When monoclinic TiVSn2S8 (#12) is calculated with PBEsol, the formation energy is -0.7 eV atom⁻¹. When Ga2SeS (Pmn21) is calculated with PBEsol, the static dielectric constant is 12. We ran r²SCAN on Ge2Sb2Te5 (Cm) (+3.6% biaxial strain in the (100) plane) and found that its cell volume per atom is 33 Å³ per atom. In the lab, PbSe (Fm-3m) shows a band gap of 0.27 eV (approximate). We ran GW (G₀W₀@PBE) on rock-salt lead selenide and found that its calculated energy band gap is 0.8 eV. We ran PBEsol on elpasolite (dipotassium sodium hexafluoroaluminate) (-2% equibiaxial strain in (111)) and found that its average electron effective mass is 0.53 m_0. As measured, WO3 (phase not stated) has a Debye temperature of 380 K (1 to 55 K, calorimetric, heat capacity). When WO3 (P4/nmm) is calculated with PET-OMAD-S (machine-learned potential), the C44 is 57.70 GPa, the isotropic Poisson ratio (VRH) is 0.269, the longitudinal wave speed c_L in a polycrystal is 6.570 km/s, the aggregate shear-wave velocity V_S is 3.695 km/s and the θ_D^el is 508.9 K. When tetragonal Pb3ZnS2Se2 (#139) is calculated with PBE, the cell volume per atom is 26 Å³ per atom. We ran EAM (force field) on cubic Fe5W3 (#229) and found that its polycrystalline shear modulus in the Voigt-Reuss-Hill approximation is 105.0 GPa, its E_Hill is 277.3 GPa, its C11 is 350.9 GPa, its C12 is 210.6 GPa and its C44 is 137.6 GPa.